{"compound": "W₂FeMgN₄", "space_group": "P2₁/m", "method": "r2SCAN meta-GGA", "formation energy per atom [eV atom⁻¹]": -0.69}
{"compound": "PbCs₂I₃Cl", "space_group": "Immm", "method": "r²SCAN+rVV10", "formation energy per atom [eV atom⁻¹]": -1.49}